Simulation summary

Within r²SCAN+rVV10, Cs2SnAs2 (Ibam) is found to have a total magnetic moment per atom of 0.0 Bohr magnetons per atom.
monoclinic Cs2YCuBr6 (Cm, #8) was studied in r2SCAN, where its total magnetic moment per atom equals 0.0 Bohr magnetons per atom.
Within r2SCAN, rhombohedral Ti4NbN5 (R-3m, #166) is found to have a total magnetic moment per atom of 0.0 Bohr magnetons per atom.
Zr3FeAl3Ge2 (P-62m) was studied in r2SCAN, where its total magnetic moment per atom equals 0.0 Bohr magnetons per atom.
Within r²SCAN+rVV10, Bi2O2S (I4/mmm) is found to have a total magnetic moment per atom of 0.0 Bohr magnetons per atom.
Within HSE06, BiB3O6 (R3) is found to have a total magnetic moment per atom of 0.0 Bohr magnetons per atom.
Within r²SCAN+rVV10, tetragonal ThTiO4 (I41/a, #88) is found to have a total magnetic moment per atom of 0.0 Bohr magnetons per atom.
Within r2SCAN, monoclinic Ba4HgCdAs4 (Cm, #8) is found to have a total magnetic moment per atom of 0.0 Bohr magnetons per atom.